First-principles data

[PBE] CuCo (space group C2/m): formation energy = 0.17 eV/atom
[PBE] Rh2O3(II)-type indium(III) oxide (remark: doubtful: it includes the strain energy of another functional's geometry): formation energy = -1.47 eV/atom [lab value: In2O3 (bixbyite, Ia-3): formation enthalpy = -926 kJ/mol]
[PBEsol] Pb2MoWO8 (space group I-4): formation energy = -1.93 eV/atom
[WC] Al3PtNiRu (space group C2/m) (remark: doubtful: it includes the strain energy of another functional's geometry): formation energy = -0.78 eV/atom